First-principles data

We ran PBE on a neutral O-site vacancy (VO) (site 4 of 4) in orthorhombic La-123 (26-atom host supercell, chemical potentials taken from the elemental phases) and found that its ΔE$_{f}$ is 1.99 eV.